Simulation summary

| Crystal | Space group | Method | Remark | Result |
|---|---|---|---|---|
| La4Pt2Bi | Cmcm | r²SCAN | - | first-neighbor distance r(La–Pt) 2.91 Å; first-neighbor distance r(La–Bi) 3.30 Å |
| TaNb2Sn | Ama2 | r²SCAN | metallic, and in good metals electrons carry most of the heat | Wiedemann–Franz electronic thermal conductivity at 300 K 4.4 W/m·K; ratio of bulk modulus to shear modulus 4.75; longitudinal speed of sound 4.59 km/s; transverse speed of sound 1.86 km/s; Debye sound velocity vD 2.11 km/s; characteristic Debye temperature Θ 237 K; minimum phonon thermal conductivity 0.66 W/m·K |
| Sr2LaPaBi4 | P2/m | r2SCAN+rVV10 | - | principal EFG component Vzz at the La site 1.95 ×10²¹ V/m²; quadrupole asymmetry parameter for lanthanum 0.34; abs(CQ) for La 9.69 MHz; position of the highest-frequency peak in the lanthanum NQR spectrum 2.05 MHz |
| CsTlPb2Cl6 | Amm2 | r2SCAN+rVV10 | - | average net Bader charge per Cs atom 0.88 e; average net Bader charge per Tl atom 0.79 e; average net Bader charge per Pb atom 1.33 e; average net Bader charge per Cl atom -0.72 e |
| Fe2Ni | Cmcm | r²SCAN | - | principal EFG component Vzz at the Ni site -3.40 ×10²¹ V/m²; quadrupole asymmetry parameter for nickel 0.21; abs(CQ) for Ni 13.3 MHz; position of the highest-frequency peak in the nickel NQR spectrum 6.72 MHz |
| La2NiRh2Si3 | Amm2 | r²SCAN | - | interband part of Im ε(ω) at a photon energy of 3 eV 12; interband part of Im ε(ω) at a photon energy of 5 eV 8.7 |
| SrLaMg4Pt2 | Amm2 | r²SCAN | metallic, and in good metals electrons carry most of the heat | ratio of bulk modulus to shear modulus 2.03; longitudinal speed of sound 3.80 km/s; transverse speed of sound 2.07 km/s; Debye sound velocity vD 2.31 km/s; characteristic Debye temperature Θ 238 K; minimum phonon thermal conductivity 0.53 W/m·K |
| Ag12InAl3 | P4/mmm | r²SCAN | - | dip position in the reflection spectrum 690 nm; dip reflectance 77 % |
| PdGeTeO6 | P-31c | r²SCAN | - | me* 2.90 m₀ |
| La2NiAs | Cmcm | r2SCAN+rVV10 | - | color coordinate L* 70; colour parameter a* -1; CIE 1976 b* coordinate 3; CIE 1976 a,b chroma 3 |
| Ba5H(BO3)3 | C222_1 | r2SCAN + SOC | - | SOC-corrected r2SCAN band gap 4.17 eV |
| TlAuSnTe2 | P2/c | r2SCAN+rVV10 | - | EF-referenced center of mass of the occupied Sn 5s partial DOS -6.78 eV; per-atom electron population of the occupied Sn(5p) states 2.2; EF-referenced center of mass of the occupied Sn 5p partial DOS -3.60 eV; per-atom electron population of the occupied Te(5s) states 1.8; EF-referenced center of mass of the occupied Te 5s partial DOS -11.49 eV; per-atom electron population of the occupied Te(5p) states 4.3 |
| TiPd5Cu2 | I4/mmm | r²SCAN | - | interband part of Im ε(ω) at a photon energy of 0.5 eV 45; interband part of Im ε(ω) at a photon energy of 0.75 eV 61; interband part of Im ε(ω) at a photon energy of 1 eV 69; interband part of Im ε(ω) at a photon energy of 1.25 eV 58; interband part of Im ε(ω) at a photon energy of 1.5 eV 50; interband part of Im ε(ω) at a photon energy of 2 eV 36 |
| Co3RhPd | Cmcm | r²SCAN | - | Drude plasma energy ħΩ_p 4.62 eV; r.m.s. Fermi speed 3.62 ×10⁵ m/s; product of resistivity and mean free path 11.3 ×10⁻¹⁶ Ω m²; lowest Drude plasma frequency 4.19 eV; maximum plasma frequency 5.19 eV; ρλ product along the best axis 8.83 ×10⁻¹⁶ Ω m² |
| Rb3PbMn2F9 | P-3m1 | r2SCAN+U | - | first-neighbor distance r(Mn–F) 2.09 Å; first-neighbor distance r(Pb–F) 2.40 Å; first-neighbor distance r(Rb–F) 3.04 Å |
| Y2Ru5InB2 | P4/mbm | r²SCAN | - | ε1 at 633 nm -2.1; dielectric loss factor ε″ at 633 nm wavelength 13 |